Calculated properties

Within r²SCAN+D3(BJ), orthorhombic InScSe3 [Cmc21] is found to have a mean atomic volume of 25.5 A^3/atom.

monoclinic gallium orthotantalate(110) [C2/m] (10.8 Å thick) was studied in HSE06 hybrid DFT, where its theoretical smallest valence-to-conduction band gap at the same k-point equals 5.455 eV.

Within DD-RSH-CAM, a carbon-on-nitrogen substitution (site 2 of 3) in monoclinic WYN3 [Pm] (substituted fraction x = 1/21) is found to have a theoretical widest band gap in the vicinity of the Fermi level of 1.871 eV, a theoretical highest occupied to lowest unoccupied eigenvalue gap of 1.871 eV, a M_tot per cell of 1 μB and a maximum local spin moment of 0.365 μB.

Within r²SCAN+SOC, orthorhombic CuLa3(100) [Imm2] (9.0 Å thick) is found to have an electron work function of 2.85 eV.